Calculated properties

ωB97X-D3(BJ) predicts that the gas-phase reaction Hf(CH3O)3Cp + SiH(NH2)3 → HfH(CH3O)2Cp + Si(NH2)3(OCH3) (second reactant: a molecular model of a hydride on nitride; surface modeled: silicon nitride) has an entropy of reaction at 298 K and 1 bar of -5.3 J/(mol K) and a ΣZPE(products) − ΣZPE(reactants) of -0.9 kJ/mol.

HSE06+rVV10 on r2SCAN+rVV10 geometries gives one Co atom on free-standing pristine monolayer 1H-WSe2, at 6% biaxial tension (remark: not checked against measurements; may not be converged; assumes that the spin changes freely) a cross-layer diffusion barrier from the global-minimum site of 1.33 eV.